Simulation summary

Task: estimate the r2SCAN+rVV10 result for Ba2FePtN (barium iron platinum nitride) (P4/mmm) (P = 4 GPa).
Answer: calculated E_gap 0.00 eV

Task: estimate the DSH result for BaVI4 (P2/m).
Answer: calculated E_gap 4.48 eV

Task: estimate the r²SCAN result for Bi3SbSe2Te4 (Pm).
Answer: calculated E_gap 0.41 eV

Task: estimate the PBEsol result for MgSe2Te4Zn5 (P3m1).
Answer: calculated E_gap 0.72 eV

Task: estimate the HSE06 result for Sc5Co4Sb (P4/mmm) (remark: doubtful: it relaxed to a cell whose proportions differ from the given one's by over 8%).
Answer: calculated E_gap 0.00 eV

Q: What does M06-HF give for LaGaTeSe (Pm)?
A: The calculated E_gap is 5.12 eV.

Q: What does PBEsol give for Mg2Cu3Si (magnesium copper silicide) (R-3m)?
A: The calculated E_gap is 0.00 eV.

Q: What does HISS give for Cu4Zn3 intermetallic (Immm)?
A: The calculated E_gap is 0.00 eV.